Computed values

Within HSE06, Rh7Co (Fm-3m) (remark: not the ground state) is found to have a bulk modulus B of 262 GPa.
Within PET-OMat-S (machine-learned potential), Sc3GeN (Pm-3m, No. 221) is found to have a bulk modulus B of 107 GPa.